Calculated properties

Formula; Symmetry; Functional; Result
orthorhombic Ti₂CaSrO₆; Cmcm; HSE06; computed band gap 3.59 eV
tetragonal ZnHgTe₂; P4̄m2; r2SCAN+rVV10; lattice thermal conductivity in its best direction at 300 K by the Boltzmann equation in r2SCAN 1.68 W/(m K)
monoclinic InNa₃O₃; P2₁/c; r²SCAN; net magnetic moment 0.00 μB per atom
tetragonal Ga₅Mn₂Ti; I4/mmm; r²SCAN; "density 7.19 g/cm³; energy above competing phases 10 meV/atom; cohesive energy 3.47 eV/atom; states at Fermi level 0.32 per eV per atom"
monoclinic Cu₂SiTe₃; Cc; r²SCAN; formation energy -0.11 eV per atom
SrAg4Si2; Cmmm; r2SCAN, from the optical spectrum; plasma energy of the free electrons 5.88 eV
rhombohedral Hf₃Sc₅N₈; R3̄m; r²SCAN; net magnetic moment 0.00 μB per atom
orthorhombic MgCuO₂; Cmme; r2SCAN+U; formation energy -1.90 eV per atom
tetragonal ThOTe; P4/nmm; HSE06; static dielectric constant 20.0
hexagonal Ga₃InTe₄; P6₃mc; AMSET without the carriers' screening of phonons (r2SCAN's bands fitted to HSE06's, with spin-orbit coupling); "share of polar phonons in the pure crystal's scattering of electrons at 600 K 90 %; ratio of the best axis's peak power factor with electrons at 600 K by AMSET to the worst axis's at that doping 3.4; peak power factor with electrons at 600 K by AMSET along the best axis 27.8 μW/(cm K²); conductivity with 10¹⁹ electrons per cm³ at 600 K by AMSET 120 S/cm; mobility with 10¹⁹ electrons per cm³ at 600 K by AMSET 75 cm²/(V s)"
orthorhombic AlYTe₃ (010); Ama2; r²SCAN; ionization potential 5.74 eV
hexagonal Be₂ZnBaO₄; P6̄2c; r²SCAN; formation energy -2.58 eV per atom